## ZrAs₂O₇ (#15)
r2SCAN meta-GGA results
volume: 17 Å³ per atom

## GaN defect structure 891653 (atoms added: 1 F, 1 N and 1 Si, atoms removed: 1 Ga)
Our DFT code (PBEsol) results
energy from the start: -0.57 eV

## PtNiGe (#129), (201) slab, nonmagnetic calculation
r2SCAN meta-GGA results
surface energy: 1.2 J/m²

## ThTeF2 (Pmmn), gap: HSE06, wavelength: 589, thickness: 500
HSE06, changed by as much as spin-orbit coupling changes PBE's results
computed band gap with spin-orbit coupling: 1.84 eV

## wurtzite MgTe (#186)
r2SCAN meta-GGA results
bulk modulus: 37 GPa

## RbKGeF6 (F-43m)
r²SCAN+U, at the ground state's structure results
estimated depth of Eu²⁺'s 5d level below the conduction band: -0.26 eV

## Pt₂BaRaP₂ (#4)
r2SCAN meta-GGA results
volume: 24 Å³ per atom

## Ir₅Ru₃P₄ (#215)
r2SCAN meta-GGA results
formation energy: -0.4 eV per atom

## NaSiCN₃ (#29)
a learned potential, on slabs that it relaxed and DFT didn't results
mean surface energy of the equilibrium shape, from slabs that a learned potential relaxed and DFT didn't: 0.71 J/m²
share of the equilibrium shape on its main form of face, from slabs that a learned potential relaxed and DFT didn't: 58 %
flatness of the equilibrium shape, from slabs that a learned potential relaxed and DFT didn't: 2.47
elongation of the equilibrium shape, from slabs that a learned potential relaxed and DFT didn't: 1.26
sphericity of the equilibrium shape, from slabs that a learned potential relaxed and DFT didn't: 0.76

## Al₃CoO₆ (#148)
HSE06 hybrid DFT results
computed band gap: 4.8 eV

## rock-salt KCl (Fm-3m)
r²SCAN+rVV10 results
density: 2.04 g/cm³
energy above competing phases: -344 meV/atom
cohesive energy: 3.41 eV/atom
measured: density 2 g/cm³ (sylvite, specific gravity), cohesive energy 3.24 eV per atom

## Ru(0001)-supported Rh layer under an external strain of −1.5%
VASP (RPBE) results
d-band centre: -1.97 eV
lowest exchange energy with the second layer: 0.32 eV
height of OH above the scaling line: 0.05 eV
overpotential of oxygen reduction: 1.08 V
overpotential of hydrogen evolution: 0.07 V

## Ga₂Sc₂ZnO₇ (#186)
r2SCAN meta-GGA results
computed least direct gap: 3.04 eV

## AlInO₃ (#194)
r²SCAN+rVV10 results
net magnetic moment: 0.0 μB per atom

## NaSbF₄ (#14)
r²SCAN+rVV10 results
net magnetic moment: 0.0 μB per atom

## Al₄Ga₂AuCs (#123), (001) slab
r²SCAN+rVV10 results
surface energy: 0.6 J/m²

## RhCuTl₂Cl₆ (#87)
r²SCAN+rVV10 results
formation energy: -1.0 eV per atom

## ScCuSe₂ (#186)
r2SCAN meta-GGA results
volume: 21 Å³ per atom

## CdTe: CdTe with 2 Cl added and 3 Te removed, in charge state +2, structure 61010a
Our DFT code (PBEsol) results
energy from the start: -0.32 eV

## Pd3Y (L12) at Y richness 0.32
Our DFT code (PBE, five facets) results
share of {100} facets: 18.6 %
spread of the work function: 356 meV
mean surface stress: 0.974 N/m

## RbSiN₂H (#29), (010) slab
r²SCAN+rVV10 results
ionization potential: 1.2 eV

## PbSrF₄ (#129)
DD-r²SCANH with spin-orbit coupling results
excess of the least direct gap over the band gap by DD-r2SCANH: 0.51 eV

## Li₄OI₂ (#139)
DD-r²SCANH with spin-orbit coupling results
excess of the least direct gap over the band gap by DD-r2SCANH: 0.27 eV

## Mo₂BC (#63), (010) slab
PET-MAD, on a structure that it relaxed and DFT didn't results
adsorption energy of H by a learned potential, which relaxed the structure: -0.10 eV
adsorption energy of C by a learned potential, which relaxed the structure: 2.84 eV
adsorption energy of CH3 by a learned potential, which relaxed the structure: 0.49 eV